Computed values

Within HSE06, MgSeO3 (Pnma) is found to have a computed E$_g$ of 5.61 eV.

HgBe$_4$Te$_5$ (I$\bar{4}$m2) was studied in G0W0 with spin-orbit coupling, where its computed E$_g$ equals 2.03 eV.

Within HSEsol, Mg3Hg4Cd8SnS16 (P-4m2) is found to have a computed E$_g$ of 0.61 eV.

Within PBEsol, Ba$_2$Sc$_8$Ir$_5$Al$_3$ (I4/mmm) is found to have a computed E$_g$ of 0.00 eV.

Within HSE06, ordered Cs$_{0.5}$Rb$_{0.5}$BaHfTaO$_6$ (Amm2) is found to have a computed E$_g$ of 3.26 eV.

Within DD-r2SCANH with spin-orbit coupling, Sr4Cu(AsO4)3 (I-42d) is found to have a computed E$_g$ of 5.02 eV.

Within r2SCAN, RbLaO$_2$ (R$\bar{3}$m) is found to have a computed E$_g$ of 3.88 eV.

Hg2TlI (I4/mmm) was studied in HSE06 with spin-orbit coupling, where its computed E$_g$ equals 0.00 eV.

Within HSE06, Ba$_5$Ru$_2$O$_9$I$_2$ (P6$_3$mc) is found to have a computed E$_g$ of 2.56 eV.

G-phase Hf$_6$Pd$_{16}$Si$_7$ was studied in LDA, where its computed E$_g$ equals 0.00 eV.

Within HSE06, Na2(BH4)Cl (I41/a) is found to have a computed E$_g$ of 7.48 eV.

CaY$_2$Th$_4$Se$_{12}$ (P$\bar{3}$1m) was studied in G0W0 with spin-orbit coupling, where its computed E$_g$ equals 3.41 eV.

Within DD-r2SCANH with spin-orbit coupling, Ba$_8$Mo$_8$O$_{31}$(O$_2$) (P1) is found to have a computed E$_g$ of 6.35 eV.

Cs$_2$HfI$_6$ (Fm$\bar{3}$m) was studied in G0W0 with spin-orbit coupling, where its computed E$_g$ equals 3.82 eV.

SiTe$_3$O$_8$ (Ia$\bar{3}$) was studied in HSE06, where its computed E$_g$ equals 4.76 eV.

Within HSE06, HfW$_2$O$_8$ (C2/c) is found to have a computed E$_g$ of 4.69 eV.

Within HSE06, TlBe$_{31}$PTe$_{31}$ (Cm) is found to have a computed E$_g$ of 1.75 eV.

Li$_{12}$OsMo$_5$O$_{24}$ (P1) was studied in HSE06, where its computed E$_g$ equals 2.79 eV.

RuOsTe$_4$ (P2$_1$/c) (start: HSE06) was studied in GW (G0W0 from HSE06), where its computed E$_g$ equals 0.46 eV.

ordered SrTe$_{0.2}$Se$_{0.8}$ (R$\bar{3}$m) was studied in r2SCAN+rVV10, where its computed E$_g$ equals 2.08 eV.

Within HSE06+D3, HfSnS$_4$ (P2/m) is found to have a computed E$_g$ of 0.69 eV.

SnGa2ZnCaBaO8 (Pc, monoclinic) was studied in r2SCAN, where its computed E$_g$ equals 2.80 eV.

InAsO$_4$ (Pbcn) was studied in HSE06, where its computed E$_g$ equals 3.53 eV.

Within HSE06, AgAl$_{15}$O$_{24}$ (R3) is found to have a computed E$_g$ of 2.39 eV.